{"compound": "fluorite calcium fluoride", "system": "Sc_Ca center", "method": "r2SCAN", "Bader charge of the Sc atom in charge state +1 [e]": 2.31, "Bader charge of the Sc atom in charge state 0 [e]": 1.72, "Bader charge of the Sc atom in charge state -2 [e]": 0.67}
{"compound": "cubic ceria", "system": "Sc_Ce center", "method": "r2SCAN", "remark": "this charge state isn't settled", "Bader charge of the Sc atom in charge state +3 [e]": 2.13}
{"compound": "sinoite (disilicon dinitride oxide)", "system": "Sc_Si center", "method": "r2SCAN", "Bader charge of the Sc atom in charge state -1 [e]": 1.97, "Bader charge of the Sc atom in charge state -3 [e]": 1.89}